Computed values

PBEsol run on monoclinic AuSbV2O7 (C2), +3% biaxial strain in the (001) plane (remark: doubtful) finished: hole effective mass mh* harmonically averaged over directions = 1.803 m_e
SCAN run on trigonal Zr2SSe3 (P-3m1) finished: hole effective mass mh* harmonically averaged over directions = 0.296 m_e
LDA run on orthorhombic Al4PAs2Sb (Pmm2) finished: hole effective mass mh* harmonically averaged over directions = 0.350 m_e
PBE run on tetragonal AlMnLa2O6 (P4/mmm) (remark: doubtful) finished: DOS near EF (about ±0.2 eV) = 0.205 states/eV per atom, spin polarization near EF = -46.57 %, highest spin moment of any atom = 3.090 μB
MEAM (force field) run on MnCo4Ni3 (P-4m2), -3% biaxial strain in the (100) plane finished: strain-induced change in total energy = 17.10 meV/atom, direction-averaged in-plane stress σip (positive for tension) = -8.531 GPa
PBEsol run on cubic zirconium(IV) nitride (I-43d) finished: mean atomic volume = 15.6 Å^3/atom
revPBE run on KNbO3 (Amm2), -2.25% biaxial strain in the (100) plane (remark: doubtful: it includes the strain energy of another functional's geometry) finished: strain-induced change in total energy = 35.29 meV/atom
MS2 run on rhombohedral AlGaIn2Se6 (R3) (remark: doubtful: it includes the strain energy of another functional's geometry) finished: formation energy per atom = -0.58 eV per atom